Calculated properties

V_O in a-InGaZnO4 (cooling rate 270 K/ps), realization no. 2 of the 168-atom cell
functional: DD-PBE0 + transition-state theory with r2SCAN prefactors
remark: a learned potential made the glass; not checked against measurements; corrected for the glass's own relaxation
E_a(D) of the defect (q = +2, 100–400 °C): 1.75 eV
log10 of the diffusion pre-exponential factor D_0 in cm²/s, charge state +2, 100 to 400 °C: 1.7